Calculated properties

Calculations on a layer of adsorbed PF3 on the Si-terminated IrSi(011) slab (axes labelled so that b < a < c) (1.57 nm² cell) with r2SCAN+rVV10//rev-vdW-DF2 (remark: not checked against measurements) yield a mean adsorption energy per adsorbate (negative if bound) (4.4 per nm²) of -1.54 eV and a mean adsorption energy per adsorbate (negative if bound) (5.1 per nm²) of -1.52 eV.
With r2SCAN+rVV10, we obtain for the reaction C2H3O* → CH3* + CO* at a full inhibitor layer of acetic acid (bound by AcOH → C2H3O* + O* + ½ H2; 3.9 per nm²) on bare Mo(110) (1.54 nm² cell) (remark: this method missed its lab check on layers' densities and losses; the products may lie far above their lowest places) a reaction energy (to the adsorbed products) of 0.98 eV.
With LAK on r2SCAN geometries, we obtain for a Ga atom (bonded to 4 O; 3.87 Å from the defect) at an O vacancy holding one H (charge +1; as H on metal; the missing O was bonded to 3 Ga and 1 Zn; nearest metals Ga at 2.1 Å, Zn at 2.2 Å, Ga at 2.4 Å, Ga at 2.5 Å and Ga at 3.1 Å) in amorphous InGaZnO4 of low density (5.53 g/cm³) (remark: such values missed their lab check; a learned potential made the glass; the structure isn't a minimum in HSE06) a quadrupole coupling C_Q of ⁷¹Ga of 15.8 MHz.
Calculations on the reaction CH3NCH2* → CH3NCH* + H* on Ni-terminated δ-Ni2Si(100) (axes b < a < c) with RPBE//rev-vdW-DF2 (remark: not checked against measurements) yield a reaction energy (each species adsorbed separately) of 0.12 eV.
With HSE06 ΔSCF on r2SCAN+rVV10 geometries, we obtain for a C atom (in C6H16HfN2; bonded to 3 H and N; one of 2 alike) of the adsorbed product of the step O-Hf(NEtMe)3* + H → O-Hf(NEtMe)2* + HNEtMe (earlier: Hf(NEtMe)4 binds at O-H and loses NEtMe as HNEtMe) on α-cristobalite SiO2(101) with 4.9 single silanols per nm² (coverage 0.61 per nm²) (remark: its lab check passed, but had no case like this; the product may have lower forms) a core-level C 1s binding energy (from the vacuum level of the adsorbate-free surface, calibrated to one measured line) of 290.89 eV.
With r2SCAN+rVV10//PBE0-D3(BJ), we obtain for the gas-phase reaction Ru(acac)3 → Ru(acac)2 + acac (acac: acetylacetonate) (remark: not checked against measurements) a reaction enthalpy at 298 K of 328.0 kJ/mol.
Calculations on the N_{Ge}-P_{Ge} associate in diamond-cubic Ge [Fd-3m] (at the measured lattice, charge 0, atom: P with 3 Ge at 2.36 Å, part of the defect) with r2SCAN ΔSCF (remark: such values missed their lab check, which had only other elements; one k-point can split like atoms by about 0.3 eV) yield a core-level P 2p binding-energy shift (relative to P on Ge's site at charge +1) of -1.22 eV, an initial-state part of the P 2p shift (relative to P on Ge's site at charge +1) of -1.35 eV and a final-state (screening) part of the P 2p shift (relative to P on Ge's site at charge +1) of 0.13 eV.
With r²SCAN, we obtain for a Zn atom (bonded to 4 O; to 5 O without the defect; 1.90 Å from the defect) at an O vacancy (charge 0; the missing O was bonded to 3 In and 1 Zn; nearest metals Zn at 1.9 Å, In at 2.0 Å, In at 2.1 Å, In at 2.3 Å and In at 3.7 Å) in amorphous In-Ga-Zn oxide (In:Ga:Zn = 4:1:1) (remark: such values missed their lab check; a learned potential made the glass; it may ionize in a larger cell; the sign means little, as η is near 1) a quadrupole coupling C_Q of ⁶⁷Zn of 23.9 MHz and a field-gradient asymmetry η of 0.92.
Calculations on the gas-phase reaction [ZnMe(NEtMe)]2 → 2 ZnMe(NEtMe) with a collision-limit estimate on ωB97M-V//PBE0-D3(BJ) (remark: not checked against measurements) yield a log10 of an upper bound on the high-pressure rate constant in s⁻¹ (200 °C) of 5.6, a log10 of an upper bound on the high-pressure rate constant in s⁻¹ (300 °C) of 8.1 and a log10 of an upper bound on the high-pressure rate constant in s⁻¹ (400 °C) of 9.8.
With RPBE, we obtain for sulfur substituted for cobalt at the Σ11 (113)[1-10] symmetrical tilt grain boundary in fluorite-structured CoSi2 (one solute atom per 0.94 nm²) (remark: not checked against measurements; the fracture surfaces are metastable) a Rice-Wang change in the work of separation per solute atom (negative if embrittling) (solute at its most stable site on either fracture surface) of -2.03 eV.
Calculations on the reaction 9/2 [Cu(Me-amd)]2(g) + 13 Al(CH3)3(g) → Cu9Al4(s) + 9 Al(Me-amd)(CH3)2(g) + 21 CH3(g) (Me-amd: N,N'-dimethylacetamidinate) with optB88-vdW//rev-vdW-DF2 (remark: this method missed its lab check, putting depositions too far uphill) yield an electronic reaction energy of 16.90 eV, a reaction free energy with each gas at 1 bar (200 °C) of 6.75 eV, a reaction free energy with each gas at 1 bar (300 °C) of 4.97 eV and a reaction free energy with each gas at 1 bar (400 °C) of 3.20 eV.
Calculations on the Ge_{Al}-Vac_{Al} associate in wurtzite AlN [P6_3mc] (charge -2, atom: N with 3 Al at 1.79 Å, 2.1 Å from the defect) with r²SCAN yield a Bader charge of N (ground state) of -2.34 e and a change in the Bader charge of N (from the perfect crystal) of 0.07 e.
Calculations on atomic I adsorbed on Ru(0001) precovered with 5.9 I per nm² (1.02 nm² cell) with rev-vdW-DF2 yield a net Bader charge on the adsorbate of -0.31 e, a work function change on adsorption of 0.18 eV and a highest harmonic wavenumber of the adsorbate of 114 cm-1.
Calculations on a V_O filled by two H in amorphous In-Ga-Zn-O, In:Ga:Zn = 1:1:4 (Fermi level at the conduction band minimum, against ½O2 and ½H2) with HSE (remark: a learned potential made the glass; not checked against measurements) yield a standard deviation over sites of the formation energy (charge +2) of 0.33 eV and a standard deviation over sites of the formation energy (charge 0) of 0.42 eV.
Calculations on interstitial O in zinc-blende GeSi [F-43m] (ordered model, neutral, 1e20 defects/cm³) with PBEsol (partly with r2SCAN force constants) + T-matrix and Boltzmann transport (remark: the same calculation in r2SCAN missed its lab check; from a small supercell, whose images affect the defect strongly; the real, disordered material conducts heat much less well; rough, as an atom is too loosely held to be harmonic) yield a mean phonon-defect scattering rate from the force-constant change alone (0.5 THz) of 0.0034 ns⁻¹, a mean phonon-defect scattering rate from the force-constant change alone (1 THz) of 1.4 ns⁻¹, a mean phonon-defect scattering rate from the force-constant change alone (1.5 THz) of 3.3 ns⁻¹, a mean phonon-defect scattering rate from the force-constant change alone (2 THz) of 12 ns⁻¹, a mean phonon-defect scattering rate from the force-constant change alone (3 THz) of 40 ns⁻¹ and a mean phonon-defect scattering rate from the force-constant change alone (4 THz) of 31 ns⁻¹.
Calculations on the Ti(C5H5)2Cl2 crystal (molecular crystal, space group P-1, 4 formula units per primitive cell, hypothetical packing copied from the Zr analogue) with rev-vdW-DF2 (remark: this method missed its lab check on differences between like compounds; probably too high, as the crystal has no thermal expansion or disorder) yield a sublimation entropy at 298 K and 1 bar of 201 J/(mol K).
With r²SCAN, we obtain for polar orthorhombic (Pca21) Hf0.5Zr0.5O2 with Be on 3.12% of the cation sites and compensating vacancies on 1.56% of the O sites ((001) film at 0% biaxial strain, one quasi-random Zr16Hf15BeO63 cell) (remark: not checked against measurements) a lattice constant a of 5.261 Å, a lattice constant b of 5.049 Å and a lattice constant c of 5.096 Å.
Calculations on polar orthorhombic (Pca21) HfO2 with Lu on 3.12% of the cation sites and Ta on 3.12% of the cation sites (stress-free, one quasi-random Hf30LuTaO64 cell, uniform polarization reversal with the polar and spacer layers swapping roles) with GGA-PBEsol (remark: not checked against measurements; another path to the same state is lower) yield a switching barrier of 84.7 meV per formula unit.
With GGA-PBEsol, we obtain for a 3-atom Rh cluster on β-Si3N4(10-10) with 4.5 NH2 and 4.5 NH per nm² (lowest form found, unreacted with the surface) (remark: the same calculation in r2SCAN+rVV10 missed its lab check; an atom lies within the surface; may include a change of the surface itself; the flat form isn't level) a binding energy per atom against isolated adatoms (positive if bound) of 0.77 eV and an energy to detach one atom as an isolated adatom of 1.56 eV.
Calculations on CH3C(O)2CHC(CH3)O adsorbed on the Rh(111) surface with r2SCAN+rVV10//rev-vdW-DF2 (remark: the same calculation in rev-vdW-DF2 missed its lab check; the slab's lower magnetic state isn't used) yield a formation energy (against CH4(g), H2O(g) and H2(g)) of 5.57 eV.
Calculations on an In dopant on a Dy site in dysprosium sesquioxide [Ia-3] (8a site, CN = 6 (O), d_avg = 2.28 Å) with r2SCAN with HSE06 band edges (remark: such peaks were too low in GaN) yield an emission peak if radiative (hole capture at charge -2) of 3.09 eV.
Calculations on an isolated pair of neutral Ar and Nb atoms (lowest electronic state found, the interaction energy over the bare nuclei's repulsion) with scalar-relativistic r2SCAN (remark: not checked against measurements) yield a screening function (0.6 Å apart) of 0.0443, a screening function (0.7 Å apart) of 0.0321, a screening function (0.8 Å apart) of 0.0233, a screening function (0.9 Å apart) of 0.0167, a screening function (1 Å apart) of 0.0121 and a screening function (1.1 Å apart) of 0.00887.
With r2SCAN on r2SCAN+rVV10 geometries, we obtain for a slab model of the antipolar orthorhombic Pbca Hf0.5Zr0.5O2 (100) surface (free-standing, 3 cation layers) (indexed on a 10.0 × 5.2 × 5.1 Å cell, Hf and Zr in alternate planes, bare) (remark: not checked against measurements; it may have no barrier to the lower form; only metastable) a surface energy (mean of both faces) of 2.25 J/m², an energy relative to the bulk monoclinic (P21/c) phase of 1285.3 meV per cation and a magnitude of the difference between its faces' vacuum levels of 0.22 eV.
Calculations on single Ta atom on S-deficient freestanding monolayer 1T-PtS2, one S atom removed from the top surface with r2SCAN+rVV10 (remark: this method missed its lab check; may not be converged) yield an energy relative to the free atom (at the transition state for passing through) of -4.41 eV and an energy relative to bulk Ta (at the transition state for passing through) of 3.89 eV.
With ωB97M-V//ωB97X-D3(BJ), we obtain for the gas-phase oxidative addition Ir(C2H4)Cp + NH3 → IrH(C2H4)(NH2)Cp (remark: this method missed its lab check on transition metals' reaction enthalpies) a reaction enthalpy at 298 K of -74.0 kJ/mol, a Gibbs energy of reaction at 100 °C and 1 bar of -15.5 kJ/mol, a Gibbs energy of reaction at 200 °C and 1 bar of 0.0 kJ/mol, a Gibbs energy of reaction at 300 °C and 1 bar of 15.4 kJ/mol and a Gibbs energy of reaction at 400 °C and 1 bar of 30.5 kJ/mol.
Calculations on Au [Fm-3m] (in tension along [100], other stresses relaxed) with r²SCAN yield a Young's modulus (at small strain) of 29.4 GPa.
With B2GP-PLYP-D3(BJ)//ωB97X-D3(BJ), we obtain for the gas-phase dissociative ionization e⁻ + BMe2(OSiMe3) → BMe(OSiMe3) + CH3⁺ + 2 e⁻ (remark: not checked against measurements) a thermochemical threshold energy at 0 K of 14.00 eV.
With rev-vdW-DF2//r2SCAN+rVV10, we obtain for the reaction O-H* + Sn(NMe2)4 → O-Sn(NMe2)3* + HNMe2 (first ligand exchange) on hydroxylated m-HfO2(001), OH_br density = 7.6 nm⁻² (br = bridging) (1.06 nm² cell) (remark: r2SCAN+rVV10 missed its lab check on barriers; a barrierless path may exist; crowded by its periodic images) an activation barrier (from the adsorbed state) of 0.01 eV, a transition-state energy (relative to the separated reactants) of -1.66 eV and a reverse barrier (from the adsorbed products) of 0.18 eV.
Calculations on gaseous SO2Cl2 (name: sulfuryl chloride) with B2GP-PLYP-D3(BJ)//ωB97X-D3(BJ) yield an adiabatic electron affinity of 2.81 eV.
With harmonic transition-state theory on rev-vdW-DF2, we obtain for the reaction Ta((CH3)3CNH)N* → Ta((CH3)3CN)N* + H* on N-terminated ε-TaN(10-11) (remark: this method missed its lab check on barriers; the barrier may be too low, as DFT didn't follow the whole path) a log10 of the forward rate constant in s⁻¹ (200 °C) of 5.1, a log10 of the forward rate constant in s⁻¹ (300 °C) of 6.6, a log10 of the forward rate constant in s⁻¹ (400 °C) of 7.8 and a log10 of the backward rate constant in s⁻¹ (300 °C, per site at unit coverages) of -1.4.
Calculations on an O atom (bonded to 2 Ga and 1 Zn; 2.67 Å from the defect) at interstitial H (charge -1; as a hydroxyl; nearest metals Ga at 2.5 Å, Ga at 2.5 Å, Zn at 2.6 Å, Zn at 2.7 Å and Ga at 3.1 Å) in amorphous oxide of Ga and Zn in the atomic ratio 2:1 with LAK on r2SCAN geometries (remark: such values missed their lab check; a learned potential made the glass; metals trap two of the electrons, and in HSE06 such forms are almost never as stable as charge +1; includes a lasting rearrangement of the glass) yield a quadrupole coupling C_Q of ¹⁷O of 4.92 MHz.
Calculations on the [1-10] step on the (110) surface of MoSi2 (C11b structure, unreconstructed, one layer high, from the vicinal (2 2 -1) surface with terraces 15.6 Å wide, third lowest-energy edge termination in PBEsol at midway chemical potentials, whose least coordinated atom is Mo with 5 neighbours, with 1 fewer Si atom per period than the crystal and its terraces would have) with GGA-PBEsol (remark: the same calculation in r2SCAN+rVV10 missed its lab check) yield a step formation energy per period (chemical potentials midway between the pure elements' limits) of 1526 meV, a step formation energy per length (chemical potentials midway between the pure elements' limits) of 338.2 meV/Å, a step formation energy per period (Mo-rich, at pure Mo's chemical potential) of 1074 meV and a step formation energy per period (Si-rich, at pure Si's chemical potential) of 1978 meV.